Calculated properties

Within HSE06, oxygen-vacancy–hydrogen complex near the interface of an amorphous ZrO2 film on amorphous Al2O3 (a-ZrO2 side of interface 1, d = 5.4 Å) (remark: one site in one model; a lower structure may be missing; the passivant doesn't stay bonded at the defect; includes a wider rearrangement of the stack; not checked against measurements) is found to have an E_b(H) referenced to H interstitial 5.8 Å inside a-ZrO2, bound > 0, E_F = E_V of a-ZrO2 of -0.52 eV and a binding energy (positive if bound) relative to interstitial H 5.8 Å into the amorphous ZrO2, Fermi level at mid-gap of amorphous ZrO2 of -0.52 eV.